HSEsol run on La2ZrO5 (Cmcm) finished: theoretical width of the largest electronic gap close to EF = 4.995 eV, theoretical energy separation between the highest filled and lowest empty states = 4.995 eV